First-principles data

At the DFT-r2SCAN level, a single H atom inserted into amorphous Ta50C25N25 (one supercell, lowest-energy site, Ta at 1.95 and 1.96 Å and C at 2.51 Å, without ZPE) (remark: not checked against measurements; a learned potential made the glass) shows a solution energy at the most stable site (per atom, from H2 gas) of -0.33 eV.